Simulation summary

| compound | symmetry | system | functional | mass that the first step gives off as O2 [%] |
|---|---|---|---|---|
| Sr2CoGeO6 | I4/mmm | - | r²SCAN+U | 1.3 |
| Ca2Pt2O7 | Fd-3m, No. 227 | - | r²SCAN | 2.7 |
| Ba2NiNbO6 | P63/mmc | - | r²SCAN+U | 1.5 |
| K8Bi3Pa5O24 | P4/m, No. 83 | - | r²SCAN | 1.9 |
| K2BiPaO6 | P4/mmm, No. 123 | - | r²SCAN | 2.6 |
| Ba2NiIrO6 | P3m1, No. 156 | - | r²SCAN+U | 3.6 |
| Tl2Ti2O7 | Fd-3m, No. 227 | - | r²SCAN+U | 1.4 |
| LiBa4NiW2O12 | C2/m, No. 12 | - | r²SCAN+U | 0.5 |
| Tl12Ru12O41 | P3m1, No. 156 | - | r²SCAN | 0.2 |
| K24Ir8O33 | Fmm2, No. 42 | species: O2, start: crystal | r²SCANh | 0.5 |
| La2ZnNiO6 | P2_1/c, No. 14 | - | r²SCAN+U | 1.6 |
| Sr9Fe5WO21 | Cm | - | r²SCAN+U | 1.5 |
| CoGeTeO6 | P42nm | - | r²SCAN+U | 3.9 |
| Sr10Fe5WMo4O30 | P-1, No. 2 | - | r²SCAN+U | 3.9 |
| La4Pt6O19 | Pn-3 | - | r²SCAN | 2.9 |
| CsBiWO6 | Imma, No. 74 | - | r²SCAN+U | 2.6 |
| Tl2W3O12 | Pbcn | - | r²SCAN+U | 2.0 |
| Tl2CoTeO7 | Imma | - | r²SCAN+U | 3.8 |
| Sr6MgCo2WO14 | P4/n | - | r²SCAN+U | 0.5 |